Calculated properties

We ran r²SCAN+rVV10 on the reaction Te-O + H2O → Te-OH + H-O of one molecule with one Te-O bond in amorphous TeO2 (at one 2.13 Å bond picked as typical, with the attacked Te bonded to 4 O, and the leaving O to 2 Te at an angle of 132° to the bond, with the molecule beside it, before it reacts) (remark: a learned potential made the glass; other bonds change too) and found that its distance between the attacked Te and the leaving O is 2.16 Å, its Te–O distance (attacked atom to the molecule's O) is 2.66 Å, its d(O_molecule–H_transferred) is 1.02 Å and its O(leaving)–H(transferred) distance is 4.11 Å.